HSE06 gives a F_O center in ZnMgO₂ (Pmc2₁) (ordered alloy, 2a site coordinated by 2 Mg and 2 Zn at an average distance of 1.98 Å) a distance from the F atom to its nearest neighbour, Mg (charge +1) of 2.01 Å and a displacement of the F atom from the lattice site (charge +1) of 0.11 Å. r2SCAN on HSE06 geometries gives the Ga_Hf–V_O center in HfZrO₄ (hafnium zirconate) (Pc) (polar orthorhombic phase, Hf and Zr in alternate (001) planes, charge 0, spin 1/2, on the O site with 2 Hf and 1 Zr at a mean 2.11 Å, about C1 symmetry, nucleus: O with 1 Ga at 1.99 Å and 2 Zr at 2.01 to 2.13 Å, 1.99 Å from the atom with the most spin) (remark: this charge is never the stable one) a quadrupole coupling eQVzz/h of ¹⁷O of -2.46 MHz and a net spin on the atom (in its Voronoi cell) of 0.044 electrons. r²SCAN predicts that an Ti atom dissolved interstitially in amorphous Si₃N₄ (charge 0 e, most stable site in each amorphous cell, cell-averaged) (remark: a learned potential made the glass; the guest binds to a flaw of the glass in some cells) has a Bader charge of Ti of 1.66 e and a net spin moment of 0.5 μB. HSE06 on r2SCAN+rVV10 geometries gives Pca2₁ Hf₀.₅Zr₀.₅O₂ with 6.25% Tb on cation sites, compensated by vacancies on 1.56% of O sites (at zero stress, one Hf₁₅Zr₁₅Tb₂O₆₃ SQS realization, spatially uniform switching, roles of polar and spacer layers exchanged) (remark: 4f levels left out) a computed band gap (at the transition state) of 5.17 eV. HSE06 gives the V_O–V_O center in argutite (germanium oxide) (charge +1, spin 1/2, about C2h symmetry, nucleus: O with 3 Ge at 1.85 to 1.95 Å, 3.42 Å from the atom with the most spin, mean of 4 alike) a principal ¹⁷O hyperfine value (smallest in size) of -1.61 MHz, a principal ¹⁷O hyperfine value (middle in size) of -1.72 MHz, a principal ¹⁷O hyperfine value (largest in size) of -2.82 MHz and a core-polarization part of the isotropic ¹⁷O hyperfine coupling of 0.20 MHz. optB86b-vdW on r2SCAN geometries gives solute Ge atoms in IrSi (iridium monosilicide) (Pnma) (element-rich limits at μ_i = μ_i(pure element) or where a vacancy formation energy reaches zero, other compounds neglected) (remark: not checked against measurements; a lower, disordered structure isn't counted; this route is in doubt) an equilibrium activation energy of diffusion as an interstitial, from its most stable site (Ir-rich) of 3.87 eV and an equilibrium activation energy of diffusion as an interstitial, from its most stable site (Si-rich) of 2.75 eV. ωB97M-V/SMD//B3LYP-D4 with 12 explicit outer waters plus a DLPNO-CCSD(T) correction found without them predicts that the acid dissociation [Sn(C₆H₄O₂)(OH)₂(H₂O)₂] ⇌ [Sn(C₆H₄O₂)(OH)₃(H₂O)]⁻ + H⁺ in water (ligand, in any protonation state: catecholate) (remark: the same calculation in ωB97M-V/SMD missed its lab check; the method's mean absolute error on like measurements is 1.9 log units) has a pKa at 25 °C of 4.6. RPBE on r2SCAN geometries gives W migration by the interstitial mechanism in Ni2Si (Pnma) (axes b < a < c) (remark: not checked against measurements; the whole cell distorts, so it may depend on the cell's size) a migration barrier (along [010]) of 1.77 eV, a migration barrier (in all three dimensions) of 2.16 eV and a solution energy at the highest saddle (against bulk W) of 5.65 eV. DD-PBE0 predicts that interstitial hydrogen in amorphous indium tungsten oxide (In:W = 14:1) (N = 156 atoms, sample 6) (remark: a learned potential made the glass; the activation energy is too high, to judge by measurements on In-Ga-Zn oxides) has a long-range migration barrier from the deepest site (charge +1) of 1.51 eV. HSE06 predicts that In on Si's site next to interstitial Ni in diamond cubic Si (Fd-3m) (charge 0, spin 1/2, about Cs symmetry, nucleus: Si with 4 Si at 2.34 to 2.36 Å, 4.51 Å from the atom with the most spin, mean of 2 alike) (remark: rough, as it's sensitive to the k-mesh; the isotropic part lacks core polarization) has an isotropic ²⁹Si hyperfine coupling a of -6.59 MHz and an axial ²⁹Si hyperfine coupling b (A∥ = a + 2b) of -1.82 MHz. r2SCAN-D4/SMD//B3LYP-D4 predicts that the aqueous cleavage of the Ge-O bond of Ge(OH)-OGeOH (a cluster model of GeO) by HF (3 further explicit waters, etchant at 1 mol/L, an alternative to the lowest path found, associative path) (remark: this method missed its lab check; rough, as a constrained structure stands in for a saddle) has a Gibbs energy barrier at 25 °C (largest rise from the reactants or any minimum reached first) of 26.8 kJ/mol. r²SCAN gives heavily doped InGaZnO₄ (R3m) in which 1.4×10²¹ strontium atoms per cm³ replace 11.1% of the zinc atoms (Ga/Zn layer-ordered crystal, periodic neutral dopants, pristine r2SCAN cell, no SOC) (remark: not checked against measurements) a number of free carriers per dopant in the host's bands of 0.00. ωB97M-V/SMD//B3LYP-D4 gives H₃PO₄-mediated Si–N bond cleavage in the Si(OH)₃-NHSi(NH₂)₃ cluster model of SiN_x in water (extra explicit waters: 3, etchant: 1 M, mechanism: associative) (remark: this method missed its lab check) a Gibbs energy of the reactant complex relative to the separated reactants (25 °C) of -17.7 kJ/mol, a Gibbs energy of the first transition state relative to the separated reactants (Si-O forms, 25 °C) of 33.5 kJ/mol, a Gibbs energy of the intermediate relative to the separated reactants (adduct, 25 °C) of -6.5 kJ/mol and a Gibbs energy of the product complex relative to the separated reactants (25 °C) of -53.0 kJ/mol. r2SCAN+rVV10 predicts that the etch step (*N)(*O)2Si(NH2) + HF(g) → (*O)2SiF(NH2) + *NH (HF breaking the Si-N back bond) on non-crystalline Si₂N₂O with functional groups at areal densities of 1.7 nm⁻² (NH₂), 3.4 nm⁻² (OH) and 3.4 nm⁻² (NH) (Si center, neighbors before reaction O (1.63 Å), O (1.64 Å), N (1.71 Å) and N (1.72 Å), scission of the 1.72 Å bond, 1.18 nm² cell) (remark: its edge-sharing tetrahedra may be unusually reactive; one patch of a glass that a learned potential made; one site of one small amorphous model; the surface is metastable, as it has a lower form) has a change in the cell's outward dipole (with the products adsorbed, from the surface before the step) of 0.07 e Å. rev-vdW-DF2 predicts that H occupying a single Al vacancy 5.5 Å below the γ-TiAl(110) surface with Al termination (indices of the four-atom cell, H sits at the side of the vacancy, whose formation is included) has a height of H above the clean surface's top atoms of -5.56 Å, a displacement of H from the lattice site of 1.45 Å, a distance from H to the nearest Ti of 2.01 Å, a Bader charge of H of -0.58 e and a largest displacement of a host atom of 0.07 Å. HSE06+D3(BJ)//r2SCAN+rVV10 predicts that Sn6 cluster on freestanding monolayer MoS₂ with one in 16 top S atoms missing (before reaction with the surface) (remark: the same calculation in r2SCAN+rVV10 missed its lab check; the flat form isn't level) has an energy of the heaped or upright form less the flat-lying form of -0.66 eV. PW6B95-D3(BJ)//ωB97X-D3(BJ) gives the gas-phase reaction Sn(CH₃)₂I₂ + HI → Sn(CH₃)I₃ + CH₄ (remark: the same calculation in ωB97M-V missed its lab check on activation energies) an activation enthalpy at 298 K (from separated reactants, singlet path) of 105.0 kJ/mol. r²SCAN gives a freestanding nanowire (growth direction [21̄1̄0], diameter 0.49 nm) of Al₃Pt₂ (P3̄m1) (longitudinal transport at 300 K, one 5-atom Al₃Pt₂ unit per period) (remark: not checked against measurements; partly reconstructed from the ideal cut) a ballistic conductance (Fermi level shifted by -0.2 eV) of 3.00 G₀, a ballistic conductance (Fermi level shifted by -0.1 eV) of 3.00 G₀, a ballistic conductance (Fermi level shifted by +0.1 eV) of 3.00 G₀ and a ballistic conductance (Fermi level shifted by +0.2 eV) of 2.97 G₀. r2SCAN with half a core hole predicts that an O atom (neighbours Ga at 1.91 Å (which has 5 O), Ga at 1.92 Å (4 O), Ga at 1.96 Å (4 O); 2.16 Å from the defect) at an O vacancy (charge +2; the missing O was bonded to 3 Ga; nearest metals Ga at 1.9 Å, Ga at 2.4 Å, Ga at 2.7 Å, Ga at 3.0 Å and Ga at 3.2 Å) in amorphous-phase Ga₂O₃ (broadening of 1 eV, energy axis shifted so the ZnO peak matches experiment) (remark: such values missed their lab check; a learned potential made the glass) has an onset of the O K-edge absorption (where the cross-section reaches 0.25 Mb) of 532.84 eV, a centroid of the O K-edge absorption (over 528 to 548 eV) of 538.88 eV, a peak energy of the O K-edge absorption (1st of 4 peaks) of 535.2 eV, a peak energy of the O K-edge absorption (2nd of 4 peaks) of 537.5 eV, a peak energy of the O K-edge absorption (3rd of 4 peaks) of 541.3 eV and a peak energy of the O K-edge absorption (4th of 4 peaks) of 545.9 eV. rev-vdW-DF2 predicts that Al(C₂H₅)Cl₂/NiAl(100) (Al-terminated) has a shortest bond from adsorbate Al to surface Al of 2.53 Å, a shortest bond from adsorbate Cl to surface Al of 2.34 Å, a Al-C bond length within the adsorbate of 1.97 Å, a C-C bond length within the adsorbate of 1.54 Å and a longest Al-Cl bond length within the adsorbate of 2.40 Å. r2SCAN with semicore states predicts that an O atom (bonded to 3 Ga at 1.83 to 2.02 Å) in amorphous Ga-Zn oxide (Ga:Zn = 5:1) (defect-free, quenched sample 5) (remark: such values missed their lab check; a learned potential made the glass) has a quadrupole coupling C_Q of ¹⁷O of 5.78 MHz. r2SCAN+rVV10 on rev-vdW-DF2 geometries predicts that an ordered monolayer of the alcohol C8H18O (R-OH → RO* + ½ H2, R = octyl) on bare Al(111) (3.63 molecules per nm², 1 per cell) (remark: not checked against measurements) has a work function of the uncoated surface of 4.17 eV. r2SCAN on HSE06 geometries predicts that the C_Al–Mg_Al center in corundum (aluminium oxide) (charge +2, spin 1, about C1 symmetry, nucleus: O with 4 Al at 1.88 to 2.05 Å, 4.47 Å from the atom with the most spin) has a quadrupole coupling eQVzz/h of ¹⁷O of -1.65 MHz and a net spin on the atom (in its Voronoi cell) of 0.204 electrons. HSE06//r2SCAN+rVV10 gives the fluorinated monoclinic ZrO₂(001) surface bearing 7.5 bridging F/nm², after 0.9 O/nm² were each substituted by 2 F (surface unit cell of 1.07 nm²) (remark: a rebuilt layer, which a real surface needn't reach) a highest occupied level of the slab's upper half (relative to vacuum) of -9.30 eV and a lowest unoccupied level of the slab's upper half (relative to vacuum) of -3.69 eV. r2SCAN with semicore states gives an O atom (bonded to 3 In and 1 Zn at 2.00 to 2.26 Å) in amorphous In-Zn oxide (In:Zn = 1:1) (defect-free, quenched sample 5) (remark: such values missed their lab check; a learned potential made the glass) a quadrupole coupling C_Q of ¹⁷O of -2.04 MHz. r2SCAN+rVV10 gives one N₂ molecule on suspended graphene with a pore of one removed hexagon (six atoms) (chemisorbed) (remark: one such state, which may not be the lowest) a largest displacement of an atom of the sheet of 0.11 Å, a net spin moment of 0.00 μB, a size of the largest atomic moment that opposes the main one (in its PAW sphere) of 0.59 μB and a size of the largest atomic moment (in its PAW sphere) of 0.59 μB. HSE06 on r2SCAN geometries predicts that GaSb (F-43m) (in shear on (001) along [110], other stresses relaxed) (remark: on a coarse k-mesh that may miss the band edges) has a band gap (at r2SCAN's highest stress) of 0.00 eV. rev-vdW-DF2 gives SiCl4 adsorbed on Ru/Si-terminated CsCl-type RuSi(110) precovered with 12.3 O per nm² (0.97 nm² cell) (remark: this method missed its lab check on clean surfaces; the surface itself rearranges; the layer rearranges into a lower form than its reference; an adsorbed state may be short-lived; the layer has a lower arrangement that the search missed; the search may have missed a lower arrangement of the layer; may include a further rebuilding of the surface) an adsorption energy (negative if bound) of -0.46 eV and a change in adsorption energy from the clean surface (positive if weaker) of -0.04 eV. r2SCAN on PBEsol geometries gives scandium on the zirconium site at the prism-plane a-type edge dislocation in Zr (zirconium) (P6₃/mmc) (dislocation with 1/3⟨11-20⟩ Burgers vector on the (11̄00) slip plane, line sense along [0001], supercell length 10.2 Å per defect along the line) (remark: this method missed its lab check in other metals; only the best place tried, as it's hardly bound or is repelled) a binding energy to the dislocation (positive if they attract) of 0.00 eV. r²SCAN predicts that the Ge_Y–N_O center in cubic yttrium(III) oxide (charge -2, C1 symmetry, atom: the defect's N, with 1 Ge and 3 Y as neighbours) has a single-atom (Einstein) wavenumber (stiffest axis, with all other atoms held) of 650 cm-1, a single-atom (Einstein) wavenumber (middle axis, with all other atoms held) of 482 cm-1 and a single-atom (Einstein) wavenumber (softest axis, with all other atoms held) of 429 cm-1. PBEsol on rescaled r2SCAN geometries gives the Si-F pair (Si on Ru's site and F off-centre on a vacant Ru site) in ruthenium (P63/mmc, #194) (96-atom host supercell) (remark: not checked against measurements; may include binding to the vacancy beside F; the interaction reaches far, so further shells and periodic images may matter; only an order of magnitude, with no vibrational entropy) a log10 of the equilibrium pairing constant (the pairs' concentration over the product of the lone atoms', all per host atom, in dilute solution at 100 °C) of 6.6 and a log10 of the equilibrium pairing constant (the pairs' concentration over the product of the lone atoms', all per host atom, in dilute solution at 400 °C) of 4.0. rev-vdW-DF2 on r2SCAN+rVV10 geometries predicts that the reaction La-O + CH3OH → La-OCH3 + H-O of one molecule with one La-O bond in vitreous LaAlO₃ (at one representative 2.64 Å La–O bond, attacked La coordinated by 7 O, leaving O by 2 Al and 1 La at 92° and 113° to that bond) (remark: not checked against measurements; a learned potential made the glass; other bonds change too; the search is unsure in glasses with a metal) has an energy of the molecule beside the bond before it reacts (relative to the free gas and the empty glass) of 1.89 eV.